| Formula | System | Theory | Remark | Result |
|---|---|---|---|---|
| single cobalt adatom at the B-type step edge, with its triangular microfacet, on palladium (111) | - | transition-state theory on RPBE with PBEsol's prefactor | the same calculation in r2SCAN+rVV10 missed its lab check on barriers; the adatom is metastable, as it's lower once it enters or rearranges the surface; the slab's magnetism may be an artefact | rate per path of descending the step by a hop (25 °C) 480 s⁻¹; rate per path of descending the step by a hop (100 °C) 45000 s⁻¹; rate per path of descending the step by a hop (250 °C) 7.8e+06 s⁻¹; rate per path of descending the step by a hop (400 °C) 1.4e+08 s⁻¹ |
| one F atom on free-standing graphene with a four-atom hole (one C and its three neighbours) whose 6 rim atoms each carry one H | where it lands | HSE06-D3(BJ) on r²SCAN+rVV10 geometries | - | net spin moment 1 μB |
| polar orthorhombic (Pca21) HfO2 with La on 6.25% of the cation sites and compensating vacancies on 1.56% of the O sites, with the dopants filling adjacent cation planes in turn, normal to the polar phase's c axis | stress-free, Hf30La2O63 cell | PBEsol | not checked against measurements | Hill bulk modulus 203 GPa; Hill shear modulus 103 GPa |
| amorphous In-Ga-O with In:Ga = 2:1 | In atom (with a share of the trapped electrons; neighbours O at 2.16, 2.18, 2.25, 2.39 and 2.46 Å; nearest metal In at 2.81 Å; 3.01 Å from the defect) at interstitial H (charge -1; as a hydroxyl; nearest metals Ga at 2.4 Å, In at 2.5 Å, In at 2.6 Å, In at 2.6 Å and In at 2.9 Å) | r²SCAN ΔSCF | not checked against measurements; a learned potential made the glass; it may ionize in a larger cell; metals trap two of the electrons, and in HSE06 such forms are almost never as stable as charge +1; without the cell's charged background, about 0.2 eV higher per unit of positive charge | core-level In 3d binding-energy shift (relative to its element's mean in the defect-free film) -0.34 eV |